Computed values

| formula | case | theory | remark | harmonic wavenumber of the highest localised defect vibration (host immobilised) [cm-1] | QTAIM charge of that N atom [e] |
|---|---|---|---|---|---|
| nitrogen-on-oxygen substitutional defect in InGaZnO4 (amorphous, 3 K/ps cooling) | charge -1, as a nitride ion, with N bonded to Zn at 1.93 Å, Ga at 1.97 Å, In at 2.13 Å, In at 2.16 Å | DFT-r2SCAN | a learned potential made the glass | 638 | -1.53 |